pyroxene NaMnGe₂O₆, N at the O position (4-fold site), 4.17% N substitution; DFT (r2SCAN); total magnetization of the cell 15 Bohr magnetons; maximum local spin moment 3.497 Bohr magnetons
rhombohedral AgBr₃(112̄0) in #166, 6.3 Å slab; DFT (PBEsol); calculated bandgap 0.70 eV
Al5P2Sb3 in Imm2, neutral Sb-on-Al antisite (next to 1 P and 3 Sb), 30-atom cell, from the pure elements; DFT (PBEsol); energy of formation 1.92 eV
orthorhombic Sr₃Cu₂Ge₃ in #63; hybrid DFT (HSE06); calculated bandgap 0.00 eV
PtAl, slab model of the (110) surface, thickness t ≈ 9 Å; DFT (r2SCAN); work function Φ 4.76 eV
triclinic AgBSe₂ in #2, ultrathin sheet, 2 layers thick; HSE06+D3; ionization potential (IP) 6.04 eV
tetragonal CrTiZrN₃(1 1 0) in #107, 4.3 Å slab; r2SCAN+rVV10 (remark: doubtful: it includes the strain energy of another functional's geometry); specific surface energy 1.59 J m⁻²
rhombohedral ordered In₀.₂₅Al₀.₇₅P₀.₅Sb₀.₅(112̄0) in #160, 10.5 Å slab; DFT (PBEsol); conduction band minimum below the vacuum level 4.43 eV
Ta3NbC4 in R-3m, Ti substituting for Ta (site 3 of 3), 5.56% Ti; DFT (r2SCAN); DOS within ~0.4 eV of EF 0.317 states/eV per atom
hexagonal RuIr₃(101̄1) in #194, 9.6 Å slab; DFT (LDA); DOS within ~0.2 eV of EF 1.198 states/eV per atom
rhombohedral Zr₂Ti₂Cr₃N₇ in #160; MACE-MPA-0 (machine-learned potential); formation enthalpy -1.14 eV per atom
cubic V₃Mn in #225; OFR2 (remark: doubtful: it includes the strain energy of another functional's geometry); formation enthalpy -0.16 eV per atom
cubic MgIrCoAl in #216; DFT (PBEsol); lowest q = 0 optical phonon frequency ν_opt (minus sign if imaginary) 175.6 cm⁻¹
orthorhombic LiCaBi(1 0 0) in #62, 7.7 Å slab; r2SCAN+D3(BJ)-ATM; conduction band minimum below the vacuum level 2.86 eV
orthorhombic NbTe₅ in #63, Sb at the Nb position, 1-in-6 replacement; rVV10; DOS within ~0.4 eV of EF 0.492 states/eV per atom
orthorhombic Fe₆Co₄PtNi in #38, Ir at the Co position (next to 5 Co, 8 Fe and 1 Ni), 1-in-12 replacement; DFT (r2SCAN) (remark: doubtful); total magnetization of the cell 76.4 Bohr magnetons
trigonal Y₃PdIn₅ in #157, neutral Y-site vacancy, vs. pure elements, 27 atoms/cell; hybrid DFT (HSE06) (remark: doubtful: it includes the strain energy of another functional's geometry); energy of formation 3.23 eV
Sn2S3Te, Bi substituting for Sn (next to 4 S and 2 Te) in a sheet, 1 in 12; DFT (r2SCAN); a-axis lattice constant 7.570 Å; unit cell dimension b 13.17 Å; vertical height h between the lowest and highest atoms 3.836 Å; mean dopant–neighbour distance over the 6 closest atoms 2.826 Å; ΔA_atom/A_atom 0.662 %
orthorhombic Pd₅NiGeSi₂ in #38; hybrid DFT (HSE06) (remark: doubtful: it includes the strain energy of another functional's geometry); formation enthalpy -0.75 eV per atom
HfTe3 in P21/m, Na substituting for Hf, 1 in 8; MACE-MPA-0 (machine-learned potential) (remark: doubtful: it includes the strain energy of another functional's geometry); substitution energy 2.11 eV
RbCoCl3 in P63/mmc, Cu substituting for Co, 1 in 6; hybrid DFT (HSE06) (remark: doubtful: it includes the strain energy of another functional's geometry); substitution energy 1.79 eV
monoclinic Zr₂Ti₂C₃(0 0 1) in #12, 5.3 Å slab; hybrid DFT (HSE06); work function Φ 3.34 eV
trigonal W₃VS₅Se₃ in #156; PBEsol+DMFT; largest paramagnetic-state d-shell local moment at long times 0.514 Bohr magnetons; largest equal-time local magnetic moment of any d shell 1.843 Bohr magnetons
trigonal La₃Rh₂In₃ in #157; DFT (PBEsol); DOS within ~0.4 eV of EF 0.747 states/eV per atom